First-principles data

Q: What does ωB97M-V//ωB97X-D3(BJ) give for the abstraction NbBr5(g) + H(g) → NbBr4(g) + HBr(g)?
A: The Eckart transmission coefficient for the highest-energy transition state at 100 °C is 1.3, the Eckart transmission coefficient for the highest-energy transition state at 200 °C is 1.2, the Eckart transmission coefficient for the highest-energy transition state at 300 °C is 1.1 and the Eckart transmission coefficient for the highest-energy transition state at 400 °C is 1.1.